- Cu2Tl2Se3 [I4/mmm]: DFT-r2SCAN formation energy per atom -0.29 eV per atom
- TlAs [R-3m]: DFT-PBE volume 27.5 Å3/atom
- LiAs3O4Br2 [Pc]: r²SCAN+rVV10 volume 17.3 Å3/atom
- ZrCs2O2F2 [I4/mmm]: r²SCAN+rVV10 formation energy per atom -3.25 eV per atom